According to SCAN+rVV10, VTaO5 (P-1, triclinic) (remark: doubtful: it includes the strain energy of another functional's geometry) has a heat of formation of -2.82 eV/atom.